Simulation summary

compound & system & functional & remark & ruthenium-carbon distance in the activated complex (bond being broken) [Å] & length of the forming C-O bond in the transition state [Å] & transition-state imaginary-mode wavenumber with immobile slab atoms, sign dropped [cm⁻¹] & net Bader charge of the adsorbate at the transition state [e] & ΔE_ZPE‡ for the forward reaction [eV] \\
\hline
reaction Ru(tmm)(CO)3* + O* → Ru(CO)3* + CH2C(CH2)CH2O* on Ru(10-15) precovered with 8.9 O per nm² & 1.69 nm² cell, tmm: trimethylenemethane & rev-vdW-DF2 & the layer has a lower arrangement that the search missed; the barrier may be far too high, as the path may not begin at the reactant's lowest pose; the layer rearranges into a higher form than its reference, and a lower one may exist; the search may have missed a lower arrangement of the layer; the barrier may be too low, as DFT didn't follow the whole path; DFT didn't follow the whole path & 2.25 & 2.07 & 373 & -0.97 & -0.08 \\